Simulation summary

| Formula | Space group | Case | Theory | Remark | Result |
|---|---|---|---|---|---|
| W₁₀CuAg | #71 | - | PET-OMat-S (machine-learned potential) | - | volume 16.1 Å³/atom |
| CuPSe | Pmn21 | - | LDA | - | density of states within about 0.2 eV of the Fermi level 0.451 states/eV per atom |
| Rh2CuPb | Fm-3m | - | optB86b-vdW | - | density of states within about 0.2 eV of the Fermi level 0.403 states/eV per atom; mean Fermi velocity 5.094 10⁵ m/s |
| BaSrTe2O6 | R-3 | - | HSE06 | - | formation energy -1.85 eV/atom |
| TaRhPt | Imm2 | - | PBEsol | - | lowest optical phonon at the zone centre (negative if imaginary) 106.2 cm⁻¹; electron-phonon coupling constant λ 0.499; electrons' mean free path at 300 K 6.245 nm |
| YbNi₄Zn | #216 | on the lattice of YbNi4Au | PBEsol | - | largest spin moment on one atom 0.215 μB |
| Ba₂AgAuO₄ | #12 | - | PBEsol | without LO-TO splitting | highest zone-center phonon frequency 578 cm-1 |
| Li₅H₄F | #12 | - | PET-MAD-S 1.6 (machine-learned potential) | - | volume 8.0 Å³/atom |
| ZrNb₂WS₈ | #156 | - | PBEsol+DMFT | - | largest lasting moment of a d shell in the paramagnet 0.263 μB; largest instantaneous moment of a d shell 1.692 μB; mass enhancement of the quasiparticles 1.165 |
| AuGaTe₂ | #122 | - | PBEsol | - | formation energy -0.18 eV/atom |
| TiPt₆Pd | #123 | +1% biaxial strain in the (001) plane | mTASK | - | density of states within about 0.2 eV of the Fermi level 0.828 states/eV per atom |
| Zr₅Ga | #123 | - | MS-PBEl | - | formation energy -0.17 eV/atom |